DFT results

r2SCAN+rVV10 predicts that a surface Rh atom (bonded to 9 Rh, and to F of the adsorbate; level with the adsorbate-free surface's top heavy atom; one of 2 alike) beside intact adsorbed SF4 on pristine Rh(111) (areal coverage of 1.01 per square nanometer) has a d$_{min}$(Rh–Rh) of 2.64 angstrom, a largest bonded Rh–Rh distance of 2.72 angstrom and a surface–adsorbate Rh–F bond length of 2.23 angstrom.